Calculated properties

r2SCAN+U run on Fe5O8 [C2/m] finished: average self-force constant of Fe = 273 N/m, average self-force constant of O = 199 N/m
DFT (r2SCAN) run on RhLaSr3O6 [R-3c, #167] finished: average self-force constant of Sr = 110 N/m, average self-force constant of La = 245 N/m, average self-force constant of Rh = 446 N/m, average self-force constant of O = 137 N/m
r2SCAN+U run on NiCrO4 [Cmcm] finished: average self-force constant of Ni = 183 N/m, average self-force constant of Cr = 961 N/m, average self-force constant of O = 274 N/m
DFT (r2SCAN) run on Ni8Fe [I4/mmm, #139] finished: average self-force constant of Fe = 170 N/m, average self-force constant of Ni = 167 N/m
DFT (r2SCAN) run on alpha-Na3PO4 [P-42_1c, #114] finished: average self-force constant of Na = 59 N/m, average self-force constant of P = 1020 N/m, average self-force constant of O = 313 N/m
DFT (r2SCAN) run on ScCoB4 [Pbam] finished: average self-force constant of Sc = 174 N/m, average self-force constant of Co = 249 N/m, average self-force constant of B = 283 N/m
r2SCAN+rVV10 run on ZnTbCsSe3 [Cmcm, #63] finished: average self-force constant of Cs = 29 N/m, average self-force constant of Tb = 121 N/m, average self-force constant of Zn = 93 N/m, average self-force constant of Se = 101 N/m
DFT (r2SCAN) run on Ac2CN2S2 [C2/m, #12] finished: average self-force constant of Ac = 133 N/m, average self-force constant of C = 847 N/m, average self-force constant of N = 466 N/m, average self-force constant of S = 90 N/m
DFT (r2SCAN) run on GaInO2 [R-3m, #166] finished: average self-force constant of In = 120 N/m, average self-force constant of Ga = 261 N/m, average self-force constant of O = 199 N/m
DFT (r2SCAN) run on Au2Ca [Imma, #74] finished: average self-force constant of Ca = 52 N/m, average self-force constant of Au = 88 N/m
DFT (r2SCAN) run on ZrCuSiAs-type LaMnAsO [P4/nmm] finished: average self-force constant of La = 171 N/m, average self-force constant of Mn = 111 N/m, average self-force constant of As = 118 N/m, average self-force constant of O = 132 N/m
r2SCAN+U run on Ru2NiBa3O9 [P6_3/mmc, #194] finished: average self-force constant of Ba = 94 N/m, average self-force constant of Ni = 155 N/m, average self-force constant of Ru = 564 N/m, average self-force constant of O = 174 N/m
r2SCAN+rVV10 run on GePO3F [P2_1/c, #14] finished: average self-force constant of Ge = 196 N/m, average self-force constant of P = 1042 N/m, average self-force constant of O = 356 N/m, average self-force constant of F = 242 N/m
DFT (r2SCAN) run on CrAuSe4 [P2/m, #10] finished: average self-force constant of Au = 197 N/m, average self-force constant of Cr = 162 N/m, average self-force constant of Se = 127 N/m
DFT (r2SCAN) run on Zr3Li14K2O14 [Immm, #71] finished: average self-force constant of K = 30 N/m, average self-force constant of Li = 94 N/m, average self-force constant of Zr = 393 N/m, average self-force constant of O = 174 N/m
DFT (r2SCAN) run on MgSrAsF [P4/nmm, #129] finished: average self-force constant of Sr = 84 N/m, average self-force constant of Mg = 104 N/m, average self-force constant of As = 106 N/m, average self-force constant of F = 67 N/m
r2SCAN+rVV10 run on SnSr2S4 [Ama2, #40] finished: average self-force constant of Sr = 71 N/m, average self-force constant of Sn = 246 N/m, average self-force constant of S = 109 N/m
DFT (r2SCAN) run on AmNa5O6 [C2/m, #12] finished: average self-force constant of Na = 68 N/m, average self-force constant of Am = 834 N/m, average self-force constant of O = 160 N/m
r2SCAN+U run on NiBaAtO6 [C2, #5] finished: average self-force constant of Ba = 83 N/m, average self-force constant of Ni = 365 N/m, average self-force constant of At = 683 N/m, average self-force constant of O = 190 N/m
r2SCAN+rVV10 run on AlTe [C2/m] finished: average self-force constant of Al = 130 N/m, average self-force constant of Te = 106 N/m
r2SCAN+U run on Cr3Sr5O12F [P2_1, #4] finished: average self-force constant of Sr = 108 N/m, average self-force constant of Cr = 740 N/m, average self-force constant of O = 221 N/m, average self-force constant of F = 63 N/m
DFT (r2SCAN) run on Ta2Ca3O8 [I4_1/a, #88] finished: average self-force constant of Ca = 146 N/m, average self-force constant of Ta = 539 N/m, average self-force constant of O = 215 N/m
r2SCAN+rVV10 run on SrAs [P-62m, #189] finished: average self-force constant of Sr = 78 N/m, average self-force constant of As = 92 N/m
DFT (r2SCAN) run on BiTlP2S6 [P2_1, #4] finished: average self-force constant of Tl = 20 N/m, average self-force constant of Bi = 78 N/m, average self-force constant of P = 369 N/m, average self-force constant of S = 140 N/m
DFT (r2SCAN) run on GaZn3B6PO12 [R3m, #160] finished: average self-force constant of Zn = 181 N/m, average self-force constant of Ga = 280 N/m, average self-force constant of B = 482 N/m, average self-force constant of P = 256 N/m, average self-force constant of O = 398 N/m
DFT (r2SCAN) run on cubic Laves phase Co2Ta finished: average self-force constant of Ta = 137 N/m, average self-force constant of Co = 200 N/m
r2SCAN+U run on cubic MnSrO3 finished: average self-force constant of Sr = 127 N/m, average self-force constant of Mn = 353 N/m, average self-force constant of O = 175 N/m
DFT (r2SCAN) run on Dy2ZnS2O14Te2 [P-1, #2] finished: average self-force constant of Dy = 213 N/m, average self-force constant of Zn = 151 N/m, average self-force constant of Te = 493 N/m, average self-force constant of S = 1236 N/m, average self-force constant of O = 304 N/m
DFT (r2SCAN) run on PbFCl-type CaHCl [P4/nmm] finished: average self-force constant of Ca = 88 N/m, average self-force constant of H = 53 N/m, average self-force constant of Cl = 60 N/m
DFT (r2SCAN) run on NbGaO4 [P2/c, #13] finished: average self-force constant of Ga = 239 N/m, average self-force constant of Nb = 490 N/m, average self-force constant of O = 233 N/m
DFT (r2SCAN) run on zinc blende ZnO finished: average self-force constant of Zn = 176 N/m, average self-force constant of O = 206 N/m
r2SCAN+rVV10 run on Sn2BaTe3 [P-3m1, #164] finished: average self-force constant of Ba = 64 N/m, average self-force constant of Sn = 36 N/m, average self-force constant of Te = 54 N/m